Calculated properties

zinc-blende Ge0.5Si0.5, Si-site Cd, ordered model, charge -2 by DFT-r2SCAN => displacement of Cd from the lattice site 0.00 Å